LaOH in F-43m; r²SCAN; average volume per atom 15.2 Å³ per atom